Formula  Space group  Method  Bulk modulus B [GPa]  experimental value
α-tungsten disilicide  -  optB86b-vdW  221  bulk modulus 222 GPa
GdFeO3  Pnma  revPBE, under hydrostatic pressure  155  bulk modulus 182 GPa (GdFeO3-type perovskite, isothermal, from high-pressure compression)